DFT results

formula & symmetry & method & remark & result \\
\hline
ordered Mg0.6Hg0.4Te & I-4m2, No. 119 & PBEsol & doubtful & direction-averaged optical dielectric constant 9.158; direction-averaged n(0) 3.026 \\
C18H8N4O2 & C2/m, No. 12 & DD-r2SCANH & - & theoretical lowest direct bandgap 3.972 eV \\
TaW2Ti4Mo2 & C2/m & HSE06 & - & DOS within ~0.2 eV of EF 0.813 states/eV per atom \\
Na2Sb2Se3Te & P1, No. 1 & HSE06 & - & theoretical band gap Eg 1.19 eV \\